| Compound | Case | Method | Remark | ²H C_Q magnitude (mean of 8 sites) [MHz] | Lower end of the range of ²H C_Q magnitudes at 8 sites [MHz] | max abs(C_Q) for ²H over 8 sites [MHz] | ²H C_Q magnitude std. dev. (1σ, 8 sites) [MHz] |
|---|---|---|---|---|---|---|---|
| low-density a-InGaZnO<sub>4</sub> model with ρ = 5.53 g·cm⁻³ | hydroxyl's H at an O vacancy holding two H (charge +2) | LAK on r2SCAN geometries | such values missed their lab check, which had only other elements; a learned potential made the glass; some sites include a lasting rearrangement of the glass | 0.240 | 0.180 | 0.287 | 0.041 |